Calculated properties

InAs (indium arsenide), after r2SCAN+rVV10 structural relaxation
functional: DD-RSH-CAM
computed smallest valence-to-conduction band separation at the same k-point: 0.47 eV
experiment: band gap 0.35 eV (zincblende, 298 K, direct)